Compound; Symmetry; Case; Functional; Result
hexagonal Fe6AlGe; P-6m2, No. 187; neutral Ge_Fe (site 2 of 2), 24-atom supercell, elemental reference states; PET-OMat-S (machine-learned potential); E_f 0.66 eV
tetragonal Mn2B; I4/mcm, No. 140; -; HSE06; density of electronic states g(E) within roughly 0.4 eV on either side of the Fermi level 0.532 states/eV per atom
tetragonal BaHAt (100) surface; P4/nmm, No. 129; 11.8-Å-thick slab; PBEsol; conduction band minimum below the vacuum level 1.69 eV
orthorhombic LaPd4Ga; Cmmm, No. 65; Pb_Ga, sublattice concentration 1/6; HSE06; density of electronic states g(E) within roughly 0.4 eV on either side of the Fermi level 0.292 states/eV per atom